Computed values

Crystal; Symmetry; Method; Result
Ca3PdAg3 intermetallic; C2/m; r2SCAN meta-GGA; "average Bader charge of Ca 1.37 e; average Bader charge of Pd -1.08 e; average Bader charge of Ag -1.01 e"
SrMg2Cu intermetallic; Cmcm; r2SCAN meta-GGA; "average Bader charge of Sr 1.23 e; average Bader charge of Mg 0.80 e; average Bader charge of Cu -2.83 e"
sodium thallium calcium chloride NaTlCaCl6; P-31c; r2SCAN+rVV10; "average Bader charge of Na 0.89 e; average Bader charge of Tl 1.41 e; average Bader charge of Ca 1.60 e; average Bader charge of Cl -0.65 e"
La3MgPd12 intermetallic; P4/mmm; r2SCAN meta-GGA; "average Bader charge of La 1.47 e; average Bader charge of Mg 1.61 e; average Bader charge of Pd -0.50 e"
iron indium neptunium oxide FeInNpO6; P42nm; r2SCAN+U; "average Bader charge of Fe 1.98 e; average Bader charge of In 2.03 e; average Bader charge of Np 2.87 e; average Bader charge of O -1.15 e"
barium tin tantalum oxide Ba2SnTaO6; I4/m; r2SCAN meta-GGA; "average Bader charge of Ba 1.60 e; average Bader charge of Sn 1.98 e; average Bader charge of Ta 2.94 e; average Bader charge of O -1.35 e"
LaYAu intermetallic; Amm2; r2SCAN meta-GGA; "average Bader charge of La 1.16 e; average Bader charge of Y 1.31 e; average Bader charge of Au -2.47 e"
Sc2AgIn intermetallic; P4/mmm; r2SCAN meta-GGA; "average Bader charge of Sc 1.48 e; average Bader charge of Ag -1.46 e; average Bader charge of In -1.49 e"
cerium nickel carbide Ce2Ni5C3; P4/mbm; r2SCAN meta-GGA; "average Bader charge of Ce 1.57 e; average Bader charge of Ni -0.06 e; average Bader charge of C -0.94 e"
ZrLi2Se2S; Immm; r2SCAN meta-GGA; "average Bader charge of Li 0.90 e; average Bader charge of Zr 2.13 e; average Bader charge of Se -1.26 e; average Bader charge of S -1.41 e"
GaScNa2Cs4F12; R-3m; r2SCAN meta-GGA; "average Bader charge of Cs 0.92 e; average Bader charge of Na 0.90 e; average Bader charge of Sc 2.23 e; average Bader charge of Ga 2.16 e; average Bader charge of F -0.82 e"
thallium plutonium tin bromide TlPuSn2Br8; P-1; r2SCAN+U; "average Bader charge of Tl 0.72 e; average Bader charge of Pu 1.95 e; average Bader charge of Sn 1.22 e; average Bader charge of Br -0.64 e"
C7H6FNS; P-1; r2SCAN+rVV10; "average Bader charge of C 0.11 e; average Bader charge of H 0.21 e; average Bader charge of N -1.29 e; average Bader charge of S -0.06 e; average Bader charge of F -0.69 e"
MgAg4In; C2/m; r2SCAN meta-GGA; "average Bader charge of Mg 1.57 e; average Bader charge of Ag -0.45 e; average Bader charge of In 0.24 e"
CeV2Al20 intermetallic; Fd-3m; r2SCAN meta-GGA; "average Bader charge of Ce 1.07 e; average Bader charge of V -0.38 e; average Bader charge of Al -0.02 e"
potassium niobium chloride KNb2Cl11; P-1; r2SCAN+rVV10; "average Bader charge of K 0.88 e; average Bader charge of Nb 2.44 e; average Bader charge of Cl -0.52 e"